Compound & Space group & System & Theory & Remark & ρ(295 K) of a square wire, w = h = 5 nm [μΩ cm] & ρ(295 K) of a square wire, w = h = 10 nm [μΩ cm] & ρ(295 K) of a square wire, w = h = 20 nm [μΩ cm] \\
\hline
CaNi2Si2 & I4/mmm, no. 139 & (110) top surface, current along [1-11], single crystal with fully diffuse surfaces & r2SCAN + a Boltzmann size-effect model & not checked against measurements; its bulk resistivity comes from a calculation that missed its lab check & 32.2 & 22.0 & 16.9 \\
filled Re3B-type V3PN & - & (111) top surface, current along [1-10], single crystal with fully diffuse surfaces & r2SCAN + a Boltzmann size-effect model & not checked against measurements; its bulk resistivity comes from a calculation that missed its lab check; the mean free path is too short for Boltzmann transport to be reliable & 128 & 108 & 98.9 \\